(1-102) face of alpha-phase Al2O3, hydroxylated to 4.1 terminally bound and 4.1 bridge-bonded OH per nm², C atom (bonded to 3 H and C) of intact adsorbed acetic acid, at a coverage of 0.82/nm²
functional: HSE06 ΔSCF on r²SCAN+rVV10 geometries
remark: a bond of the surface opens
C 1s core-level binding energy (CLBE, from the surface's pre-adsorption vacuum level, aligned to one measured peak): 290.06 eV

single Bi atom adsorbed on the pristine β-Mo2N(001) surface
functional: rev-vdW-DF2
adatom–Mo bond length (shortest) at the most stable site: 2.91 Å
had at the global-minimum site (zero at the clean surface's outermost atom): 1.79 Å
Bader charge in the most favourable adsorption site: -0.25 e
adatom spin moment magnitude (Hirshfeld) at the preferred adsorption site: 0.00 μ_B

the reaction OH* → H* + O* on Ru/Si-terminated CsCl-type RuSi(110) precovered with 10.3 O per nm², 0.97 nm² cell
functional: harmonic transition-state theory on RPBE//rev-vdW-DF2
remark: the surface itself rearranges; the layer rearranges into a lower form than its reference; the layer has a lower arrangement that the search missed; counts from the reactant's rearranged layer; may include a further rebuilding of the surface; the barrier may be too low, as DFT didn't follow the whole path
log10 kf(200 °C) in s⁻¹: -1.0
log10 kf(300 °C) in s⁻¹: 1.4
log10 kf(400 °C) in s⁻¹: 3.1

amorphous oxide with a metal composition of In:Ga:Zn = 3:1:1, O atom (bonded to 2 In, 1 Ga and 1 Zn; 3.65 Å from the defect) at an O vacancy holding two H (charge +2; as one H on metal and a hydroxyl; the missing O was bonded to 3 In and 1 Zn; nearest metals In at 2.1 Å, In at 2.2 Å, Zn at 2.7 Å, In at 2.7 Å and Zn at 2.9 Å)
functional: LAK on r²SCAN geometries
remark: such values missed their lab check; a learned potential made the glass
¹⁷O quadrupole coupling C_Q (eQV_zz/h): 3.88 MHz